Calculated properties

When the (101) surface of Ca2Mg3La in P4/mmm (11.1 Å film) is calculated with r2SCAN+SOC, the γ_surf is 0.79 J/m2.

When Pd3V in Pm-3m is calculated with DFT-HSE06, the electronic DOS in a window of about ±0.4 eV centered on the Fermi energy is 0.734 states/eV per atom, the spin polarisation in the vicinity of the Fermi level is 41.40 % and the highest spin moment of any atom is 2.047 μ_B.